- InMnF3 in Ama2, (100) surface, 4.1 Å film: HSEsol (remark: not the ground state) theoretical E_g 4.12 eV
- AuAsTe, (010)-oriented film, thickness: approx. 8 Å, indexing: ordered cell: PBEsol lattice constant a 4.696 angstrom, length of lattice vector b 7.377 angstrom, ⟨d_NN⟩ 2.591 angstrom, thickness between the outermost atoms 6.549 angstrom
- ScIn3AlN5 in Imm2: HSE12s atomic volume 14.0 Å3/atom
- Cd4SSe3(010) in C2/m, film thickness 5.9 Å: r2SCAN surface energy 0.76 J m-2
- Y2PtAg in P4/mmm: r2SCAN D(E) averaged from about 0.4 eV below to about 0.4 eV above E_F 0.629 states/eV per atom
- Zr2PtSi2 in P4/mbm: PBEsol C33 236.2 GPa, C44 121.7 GPa, Hill-averaged Poisson ratio 0.274, polycrystalline P-wave velocity 5.905 km/s, aggregate shear-wave velocity V_S 3.294 km/s, Debye temperature from elastic constants 428.8 K
- YbZnSn, (11-20)-oriented film, ~9 Å thick: BEEF-vdW (remark: doubtful) work function φ 3.80 eV
- Zr3CuAl3Si2 in P31m, substitutional Zn on the Al site, substituted fraction x = 1/9: N12 D(E) averaged from about 0.4 eV below to about 0.4 eV above E_F 0.452 states/eV per atom
- SnPb5S3TeSe2 in Cm: r2SCAN (remark: doubtful) electron effective mass 0.18 mₑ
- La2CoCuC in P4/mmm, neutral Co interstitial, 30-atom cell: HSE06 D(E) averaged from about 0.4 eV below to about 0.4 eV above E_F 0.392 states/eV per atom
- TaNi3(0001) in R-3m, film thickness 6.4 Å: EAM (force field) surface energy 2.08 J m-2
- β-PtAl: r2SCAN atomic volume 14.4 Å3/atom
- Zr2N2O in I4/mmm, (101) surface, 3.8 Å film: SevenNet-0 (machine-learned potential) surface energy 0.77 J m-2
- Ba2Pd6SnSb in C2/m, neutral Ba monovacancy, vs. pure elements, 30 atoms/cell: PBEsol defect formation enthalpy ΔH_f 4.09 eV
- V2MoO6 in P42/mnm, (001) surface, 12.3 Å film: HSEsol D(E) averaged from about 0.2 eV below to about 0.2 eV above E_F 0.099 states/eV per atom, spin polarization near the Fermi level 98.23 %, largest local magnetic moment (spin contribution) 1.513 μ_B
- BeCd3Zn2Te6 in P1, neutral Li interstitial, 24-atom cell: TASK theoretical largest E_g near the Fermi energy 2.336 eV, theoretical HOMO-LUMO gap 0.000 eV